First-principles data

Calculations on the (001) facet of alpha-trititanium pentoxide (9.9 Å thick film) with PET-OMat-S (machine-learned potential) yield an E_surf of 0.96 J/m².
With PBE, we obtain for Zr substituting for Hf in Hf3NbN4 in Pm-3m (8.33% Zr) an average DOS within approximately ±0.4 eV of the Fermi level of 0.391 states/eV per atom.